Calculations on the (0 0 1) surface plane of scheelite lutetium orthophosphate (t_film = 11.0 Å) with HISS (remark: doubtful: it includes the strain energy of another functional's geometry) yield a surface energy σ of 0.84 J m⁻². With DFT (r2SCAN), we obtain for tetragonal Sn8GaTlZn6Ba4 (I-42m) an average volume per atom of 26.6 Å3/atom. Calculations on the S_i^{0} defect in monoclinic manganese disulfide (Pm) (24-atom supercell) with vdW-DF2 yield a density of states N(E) averaged over approximately EF ± 0.4 eV of 0.313 states/eV per atom, a cell spin magnetic moment of 0.009 μ_B and a maximum spin magnetic moment on a single atom of 2.557 μ_B. With DFT (PBEsol), we obtain for monoclinic BiSc5Sb3Te (Cm) an E_form of -1.00 eV/atom.